{"compound": "pyrochlore yttrium hafnate", "system": "at 8 GPa", "method": "SevenNet-0 (machine-learned potential)", "frequency of the lowest Γ-point optical mode (negative values denote imaginary frequencies) [cm^-1]": 66.80}
{"compound": "silver(I) sulfide", "space_group": "Pn-3m, no. 224", "method": "DFT (r2SCAN)", "frequency of the lowest Γ-point optical mode (negative values denote imaginary frequencies) [cm^-1]": 11.33}
{"compound": "Fe₃NiO₄", "space_group": "Pmmm, no. 47", "method": "PET-OMat-S (machine-learned potential)", "frequency of the lowest Γ-point optical mode (negative values denote imaginary frequencies) [cm^-1]": 150.8}
{"compound": "LaFeSi", "space_group": "P4/nmm", "system": "+1% uniaxial strain along [110]", "method": "DFT-PBEsol", "frequency of the lowest Γ-point optical mode (negative values denote imaginary frequencies) [cm^-1]": 95.76}
{"compound": "HgF2", "space_group": "P42/mnm", "method": "PET-OMat-S+D3(BJ) (machine-learned potential)", "frequency of the lowest Γ-point optical mode (negative values denote imaginary frequencies) [cm^-1]": 31.82}
{"compound": "L12 NbRu₃", "system": "-2.4% (001) biaxial strain", "method": "CHGNet 0.3.0 (machine-learned potential)", "frequency of the lowest Γ-point optical mode (negative values denote imaginary frequencies) [cm^-1]": -29.20}
{"compound": "B₈N₇P", "space_group": "Pm, no. 6", "method": "PET-MAD-S 1.6 (machine-learned potential)", "frequency of the lowest Γ-point optical mode (negative values denote imaginary frequencies) [cm^-1]": 274.5}
{"compound": "CsCl-type ScRu", "system": "-1.5% [110] uniaxial strain", "method": "DFT-PBE", "frequency of the lowest Γ-point optical mode (negative values denote imaginary frequencies) [cm^-1]": 204.8}
{"compound": "YPd3Ge", "space_group": "P4mm", "method": "DFT-PBE", "frequency of the lowest Γ-point optical mode (negative values denote imaginary frequencies) [cm^-1]": 50.60}
{"compound": "LiCdF₃", "space_group": "Pm-3m, no. 221", "method": "PET-MAD-S 1.6 (machine-learned potential)", "frequency of the lowest Γ-point optical mode (negative values denote imaginary frequencies) [cm^-1]": -240.9}
{"compound": "SrAgSeH", "space_group": "P4/nmm, no. 129", "method": "DFT-PBE", "frequency of the lowest Γ-point optical mode (negative values denote imaginary frequencies) [cm^-1]": 43.55}
{"compound": "1T-tin(IV) selenide", "system": "-1% (0001) biaxial strain", "method": "PBE+D3(BJ)", "frequency of the lowest Γ-point optical mode (negative values denote imaginary frequencies) [cm^-1]": 122.3}
{"compound": "GaAl₃P₂As₂", "space_group": "Pm, no. 6", "method": "DFT-PBE", "frequency of the lowest Γ-point optical mode (negative values denote imaginary frequencies) [cm^-1]": 87.99, "mean high-frequency relative permittivity": 9.581, "static refractive index n(0) averaged over directions": 3.095}
{"compound": "CaFeCoP₂", "space_group": "I-4m2, no. 119", "method": "PET-OMat-S (machine-learned potential)", "frequency of the lowest Γ-point optical mode (negative values denote imaginary frequencies) [cm^-1]": 193.2}
{"compound": "MgSiAs2", "space_group": "R-3m", "system": "+2% biaxial strain in the (0001) plane", "method": "MACE-MPA-0 (machine-learned potential)", "frequency of the lowest Γ-point optical mode (negative values denote imaginary frequencies) [cm^-1]": 115.3}
{"compound": "magnesium germanium nitride", "space_group": "R-3m, no. 166", "system": "-1.6% [0001] uniaxial strain", "method": "DFT-PBE", "frequency of the lowest Γ-point optical mode (negative values denote imaginary frequencies) [cm^-1]": 210.7, "mean high-frequency relative permittivity": 6.326, "static refractive index n(0) averaged over directions": 2.515, "optical birefringence (extraordinary minus ordinary)": -0.239}
{"compound": "GeSi₂O₆", "space_group": "C2, no. 5", "system": "+3% [010]/[100] shear strain", "method": "rigid-ion Morse (force field)", "frequency of the lowest Γ-point optical mode (negative values denote imaginary frequencies) [cm^-1]": 137.6}
{"compound": "platinum dialuminide", "space_group": "I4/mmm, no. 139", "system": "-1% (001) biaxial strain", "method": "PET-OMat-S (machine-learned potential)", "frequency of the lowest Γ-point optical mode (negative values denote imaginary frequencies) [cm^-1]": 157.0}
{"compound": "cubic palladium disulfide", "method": "DFT-PBEsol", "frequency of the lowest Γ-point optical mode (negative values denote imaginary frequencies) [cm^-1]": 88.56}
{"compound": "TaAl2", "space_group": "Fm-3m", "method": "EAM (force field)", "frequency of the lowest Γ-point optical mode (negative values denote imaginary frequencies) [cm^-1]": 174.2}
{"compound": "wurtzite zinc telluride", "space_group": "P6₃mc, no. 186", "system": "-3% [0001] uniaxial strain", "method": "PET-OMat-S+D3(BJ) (machine-learned potential)", "frequency of the lowest Γ-point optical mode (negative values denote imaginary frequencies) [cm^-1]": 23.43}
{"compound": "NaAgSe", "space_group": "P4/nmm, no. 129", "system": "+1.5% (001) biaxial strain", "method": "MACE-MPA-0 (machine-learned potential)", "frequency of the lowest Γ-point optical mode (negative values denote imaginary frequencies) [cm^-1]": 58.83}
{"compound": "C40 chromium disilicide", "system": "-2.25% (0001) biaxial strain", "method": "DFT (LDA)", "frequency of the lowest Γ-point optical mode (negative values denote imaginary frequencies) [cm^-1]": 215.8}
{"compound": "InAlAsBi", "space_group": "Pmm2", "method": "PET-OMat-S (machine-learned potential)", "frequency of the lowest Γ-point optical mode (negative values denote imaginary frequencies) [cm^-1]": 46.38}